Computed values

According to r²SCAN+rVV10, a free-standing (110) film of 6 cation layers cut from tetragonal (P42/nmc) ZrO2 (indexed on a 3.6 × 3.6 × 5.2 Å cell, bare) (remark: not checked against measurements; it may have no barrier to the lower form; only metastable) has a surface formation energy (mean of both faces) of 2.1 J m⁻², an E_rel (reference: bulk monoclinic P21/c) of 649.0 meV per cation, an E − E_min (E_min: lowest energy found for this film) of 114 meV per cation and an absolute difference in E_vac between the top and bottom surfaces of 0.01 eV. According to one-shot HSE06 on r²SCAN+rVV10 orbitals and geometries, the 16-cation-layer free-standing (110) slab of NaCl-type GaN (Fm-3m) (adsorbate-free) (remark: not checked against measurements) has a surface formation energy (mean of both faces) of 0.5 J m⁻², an energy relative to bulk wurtzite (P63mc) of 1017.1 meV per cation and an energy of the crystal that it was cut from relative to the bulk wurtzite (P63mc) phase of 971.7 meV per cation. According to PBEsol on r²SCAN+rVV10 geometries, a free-standing (001) film of 4 cation layers cut from monoclinic (P21/c) Hf0.5Zr0.5O2 (Hf and Zr in alternate planes, with 2 × (O replaced by 2 F) on each face per 27 Å² cell) (remark: not checked against measurements) has a surface formation energy (mean of both faces, relative to the crystal and free HF and H2O at 0 K) of -0.9 J m⁻², an energy measured from bulk monoclinic (P21/c) and reservoirs of free HF and H2O at 0 K of -378.2 meV per cation, an energy of the parent bulk crystal relative to the bulk monoclinic (P21/c) phase of 0.1 meV per cation, a formation energy of the F-substituted slab from the clean slab and HF with loss of H2O, per O replaced by 2 F (negative if favourable) of -2.082 eV and an absolute difference in E_vac between the top and bottom surfaces of 0.05 eV. At the r²SCAN+rVV10 level, a free-standing (001) film of 2 cation layers cut from anatase (I41/amd) TiO2 (bare) (remark: not checked against measurements) shows a surface formation energy (mean of both faces) of 1.3 J m⁻² and an absolute difference in E_vac between the top and bottom surfaces of 0.00 eV. According to PBEsol on r²SCAN+rVV10 geometries, a free-standing (010) film of 6 cation layers cut from monoclinic (P21/c) HfO2 (with 2 H2O taken up on each face per 26 Å² cell) (remark: the same calculation in r2SCAN+rVV10 missed its lab check) has a surface formation energy (mean of both faces, relative to the crystal and free H2O at 0 K) of -0.3 J m⁻² and an adsorption energy per H2O relative to the bare film (negative if favorable) of -1.423 eV. At the rev-vdW-DF2 level, a TiSi2(111) slab in Fddd (outer planes as cut: Si/Ti/Ti/Si at depths of 0.0/0.3/1.3/1.6 Å, axes: 4.8 × 8.3 × 8.5 Å) (remark: not checked against measurements) shows a surface formation energy (at mid-range chemical potentials) of 2.3 J m⁻², a surface formation energy (Si-poor limit) of 2.2 J m⁻² and a surface formation energy (Si-rich limit) of 2.3 J m⁻². According to PBEsol on r²SCAN+rVV10 geometries, a free-standing rutile (P42/mnm) GeO2(001) slab with 7 cation layers (adsorbate-free) (remark: not checked against measurements) has a surface formation energy (mean of both faces) of 2.2 J m⁻², an energy difference ΔE relative to the bulk tetragonal rutile (P42/mnm) phase of 760.7 meV per cation and an absolute difference in E_vac between the top and bottom surfaces of 0.00 eV. According to RPBE//rev-vdW-DF2, a ZrSi2(110) slab in Cmcm (outer planes as cut: Si/Si/Zr/Zr at depths of 0.0/0.7/1.2/2.0 Å, axes: 3.7 × 14.8 × 3.7 Å) (remark: not checked against measurements) has a surface formation energy of 2.0 J m⁻². According to optB88-vdW//rev-vdW-DF2, a Ni2Si(102) slab in Pnma (outer planes as cut: Ni/Ni2/Ni/Ni at depths of 0.0/0.5/0.7/0.8 Å, axes: 5.0 × 3.7 × 7.0 Å) (remark: not checked against measurements) has a surface formation energy (at mid-range chemical potentials) of 2.6 J m⁻². At the LDA on rescaled PBEsol geometries level, a NiSi2(132) slab (CaF2 type, unreconstructed, vicinal of (111), intact Si-Ni-Si terrace layer, 3rd lowest-energy edge (PBEsol, midpoint μ), min. CN = 4 at Ni, ΔN_Si = −1 per period vs. bulk + terraces) (remark: not checked against measurements) shows a surface formation energy (chemical potentials midway between the pure elements' limits) of 1.6 J m⁻².